Calculated properties

Compound	Symmetry	System	Functional	Result
hafnon (hafnium silicate)	-	Si-on-Hf antisite, in the q = 0 charge state	r²SCAN	atoms-in-molecules (AIM) charge of one silicon atom 0.0 Å from the defect's center 3.19 e; mean QTAIM charge q(O) of 4 atoms 1.8 Å from the centre of the defect -1.58 e; atoms-in-molecules (AIM) charge of one oxygen atom 1.9 Å from the defect's center -1.55 e; atoms-in-molecules (AIM) charge of one oxygen atom 2.4 Å from the defect's center -1.48 e; atoms-in-molecules (AIM) charge of one silicon atom 2.6 Å from the defect's center 3.18 e; mean QTAIM charge q(O) of 2 atoms 3.0 Å from the centre of the defect -1.47 e
beta-Si3N4	P63/m	vanadium (V, which isn't a vacancy) on Si's site, charge +1, atom: Si with 4 N at 1.72 to 1.77 Å, 3.1 Å from the defect	r²SCAN	ground-state Bader charge of Si 3.08 e; change in Si Bader charge relative to the perfect crystal 0.00 e